Computed values

## Ba7Al10 (R-3m), Zn substituting for Al (site 2 of 3), 1 in 20
GGA-PBEsol results
substitution energy: 0.20 eV

## Ca2GaMg3 (R-3m)
r2SCAN+D4 results
density of states within about 0.4 eV of the Fermi level: 0.563 states/eV per atom